Computed values

| crystal | case | theory | remark | result |
|---|---|---|---|---|
| the first intermediate in the aqueous cleavage of the Si-N bond of Si(NHSiH3)(NH2)2-NH2 (a cluster model of silicon nitride) by HF with H3PO4 | 3 further explicit waters, etchant at 1 mol/L, its parts already together, associative path; at this point: adduct | ωB97M-V/SMD//B3LYP-D4 | - | Si–N(leaving group) Wiberg bond index 0.44; central Si atomic charge (IAO) 1.74 e; leaving-nitrogen IAO charge -0.76 e; new-bond Si–O Wiberg index 0.62 |
| interstitial carbon near the 4H-SiC(0001)/Al$_{2}$O$_{3}$ interface | 1.0 Å into the amorphous Al2O3 from interface 1, the Si face, (0001), of 4H-SiC against Al2O3, bonded to 1 O + 1 Si at charge +2, bonded to 1 Al + 1 H + 1 O + 1 Si at charge -2 | HISS | one site in one model; includes a wider rearrangement of the stack; the same calculation in HSE06 missed its lab check | thermodynamic transition level ε(+2/+1) relative to the 4H-SiC valence band maximum 1.41 eV; thermodynamic transition level ε(+1/0) relative to the 4H-SiC valence band maximum 1.74 eV |
| glassy In$_{2}$O$_{3}$ | O atom (bonded to 4 In; 3.20 Å from the defect) at an O vacancy with one H 2.8 Å away (charge -1; as H on metal; the missing O was bonded to 4 In; the metals nearest to the vacant site are In at 1.8 Å, In at 2.1 Å, In at 2.1 Å, In at 2.6 Å and In at 3.7 Å) | r2SCAN | not checked against measurements; a learned potential made the glass; it may ionize in a larger cell; metals trap two of the electrons, and in HSE06 such forms are almost never as stable as charge +1; without the cell's charged background, about 0.2 eV higher per unit of positive charge; with the core hole its sign may differ | initial-state O 1s core-level binding energy shift relative to the O average in the defect-free film -0.15 eV; O 1s binding energy shift in the initial-state approximation, relative to the same atom without the defect 0.09 eV |
| reaction MoF$_{6}$(a) + Si(a) → MoF$_{5}$(a) + SiF(a) on Mo/Si-terminated (110) tetragonal MoSi$_{2}$ | - | optB88-vdW//rev-vdW-DF2 | this method puts whole depositions too far uphill | reaction energy E$_{rxn}$, non-interacting separate adsorbates -1.77 eV |